At the MS1 level, C<sub>6</sub>H<sub>16</sub>Al<sub>2</sub>Cl<sub>4</sub>N<sub>2</sub> in P-1 (+1% [010] uniaxial strain) shows a theoretical band gap of 6.43 eV.